Simulation summary

Task: estimate the LDA + Landauer transport result for Co substituting for Ru at the Σ3 (112)[1-10] symmetric tilt grain boundary in CsCl-type RuAl (2.29 solute atoms per nm²) (remark: the same calculation in r2SCAN missed its lab check on pure metals' clean boundaries; what a magnetic solute adds depends strongly on the functional; the functionals differ on the solute's moment; may not be converged).
Answer: change in specific resistance relative to the clean grain boundary 0.14 fΩ m², specific resistance (resistance × area) 0.758 fΩ m², mean electron reflection probability 50.9 % and area-normalised Landauer conductance, G/A 0.6717 ×10¹⁵ S/m²